Calculated properties

InGa5Te4S2 (space group Cm), sheet, 1 layer
functional: rVV10
remark: doubtful
electron affinity (EA): 4.2 eV

YWN3 (space group Cmcm), (001) surface, 12.0 Å film
functional: PBEsol
electron affinity (EA): 4.9 eV

NaIn2I3 (space group Immm), (001) surface, 14.3 Å film
functional: LDA
electron affinity (EA): 3.4 eV

Ga2AlAs3 (space group C2), (100) surface plane, t_film = 12.0 Å
functional: LDA
electron affinity (EA): 4.4 eV